## InAs (indium arsenide) (space group F-43m), extrinsic stacking fault on (111), repeated every 56 Å
HSE06 on r²SCAN geometries results
remark: the cell has little or no gap; a shift away from the gap comes only from the repetition
theoretical band gap narrowing: -0.011 eV
valence band edge relative to the perfect crystal's: -0.001 eV
conduction band edge relative to the perfect crystal's: 0.010 eV

## SiC (silicon carbide) (space group P63mc), single Shockley stacking fault (4,2) on (0001), 6H polytype, Zhdanov numbers counted towards the Si face, under 2% tensile biaxial strain in the plane, repeated every 45 Å
HSE06 on r²SCAN geometries results
remark: not checked against measurements; a shift away from the gap comes only from the repetition
theoretical band gap narrowing: 0.220 eV
valence band edge relative to the perfect crystal's: -0.008 eV
conduction band edge relative to the perfect crystal's: -0.228 eV

## GaAs (gallium arsenide) (space group P63mc), inversion domain boundary of the type IDB* on (10-10), repeated every 31 Å
DFT-r2SCAN results
remark: not checked against measurements; a shift away from the gap comes only from the repetition
theoretical band gap narrowing: -0.035 eV
valence band edge relative to the perfect crystal's: -0.011 eV
conduction band edge relative to the perfect crystal's: 0.024 eV

## BeO (beryllium oxide) (space group P63mc), I2 stacking fault on (0001), under 3% compressive strain along the plane's normal, counting the work against that constant stress, repeated every 51 Å
HSE06 on r²SCAN geometries results
remark: not checked against measurements
theoretical band gap narrowing: 0.405 eV
valence band edge relative to the perfect crystal's: 0.040 eV
conduction band edge relative to the perfect crystal's: -0.365 eV
theoretical band gap without the fault: 9.788 eV